We ran r²SCAN+rVV10 on a neutral Sb atom on N's site in clean (0001) surface of AlN with aluminum adatoms in a 2×2 pattern (cell area 1.00 nm²) (remark: includes a rearrangement of the surface) and found that its mean length of the Sb atom's bonds to the host (in the second atomic layer) is 2.68 Å and its mean length of the Sb atom's bonds to the host (in the fourth atomic layer) is 2.46 Å.